When TiZrPb2O6 (I4/m, no. 87) (+1.6% biaxial strain in the (001) plane) is calculated with PBE, the theoretical smallest direct gap is 2.226 eV.
When a 2D sheet of ZrHfS4 is calculated with HSE06@PBE, the electron affinity is 4.9 eV.
We ran AM05 on ZnSr2S3 (Pnma, no. 62) (-2.4% biaxial strain in the (001) plane) and found that its theoretical band gap is 2.5 eV.
We ran r2SCAN on RbNaBeF4 (P63) and found that its volume is 16 Å³ per atom.
When a 2D sheet of W2Se3S is calculated with PBE (remark: without LO-TO splitting), the highest zone-center phonon frequency is 385 cm⁻¹.
We ran LDA on Ti2N2O (Cmc21, no. 36) (remark: doubtful) and found that its hole mass (harmonic mean over directions) is 1.757 m_e.
When a 2D sheet of ReWNbS6 (+1.2% biaxial strain in its plane) is calculated with PBE (remark: doubtful), the hole mass (harmonic mean over directions) is 4.370 m_e.
We ran PET-OMAD-S+D3(BJ) (machine-learned potential) on Zn3Cd2Se4Te (Imm2, no. 44) (-3% biaxial strain in the (001) plane) and found that its energy relative to the unstrained cell is 8.359 meV/atom and its mean in-plane stress, positive in tension is -1.855 GPa.